Bi4Te5S (space group #8)
functional: the study of doping limits (r²SCAN+rVV10, against HSE06's band edges)
n-type doping limit below the conduction-band bottom: 0.04 eV
p-type doping limit above the valence-band top: -0.06 eV

Zr2Sb2H (space group #115)
functional: DFT (r2SCAN)
theoretical band gap: 0.00 eV

Sc4GaS3 (space group #139)
functional: r²SCAN+rVV10
density: 3.91 g/cm³
energy above competing phases: 25 meV/atom
cohesive energy: 5.42 eV/atom
states at Fermi level: 0.24 per eV per atom

YTe2S (space group #63)
functional: r²SCAN+D4
energy of formation: -1.28 eV/atom